When Rh<sub>4</sub>VMn<sub>3</sub> [Im-3m] is calculated with PET-OMat-S (machine-learned potential), the formation energy is -0.21 eV/atom.
When NiInCo<sub>4</sub> [P-6m2] is calculated with PET-OMat-S (machine-learned potential), the formation energy is 0.31 eV/atom.
When Li<sub>3</sub>NaH<sub>4</sub>Se<sub>4</sub> [P2] is calculated with PET-OMAD-S (machine-learned potential), the formation energy is -0.62 eV/atom.
We ran r2SCAN on Cu<sub>2</sub>Ag<sub>2</sub>Ni<sub>3</sub> [I4mm] and found that its formation energy is 0.16 eV/atom.
We ran r2SCAN-L on Al2TaC2 [Immm] and found that its formation energy is 0.02 eV/atom.
When Co<sub>4</sub>Hf<sub>8</sub>As<sub>3</sub>P [Cm] is calculated with PET-OMat-S (machine-learned potential), the formation energy is -0.79 eV/atom.
We ran MACE-MPA-0 (machine-learned potential) on Al<sub>6</sub>MnGe<sub>2</sub> [P-62m] and found that its formation energy is -0.06 eV/atom.
When MgIn<sub>2</sub>Te<sub>4</sub> (magnesium indium telluride) [Ama2] is calculated with MACE-MPA-0 (machine-learned potential), the formation energy is -0.51 eV/atom.